First-principles data

Q: What does DFT (r2SCAN) give for Rb3NaMo2O8 [P-3m1]?
A: The mean Bader atomic volume of rubidium is 25.4 Å3, the mean Bader atomic volume of sodium is 8.6 Å3, the mean Bader atomic volume of molybdenum is 11.1 Å3 and the mean Bader atomic volume of oxygen is 18.7 Å3.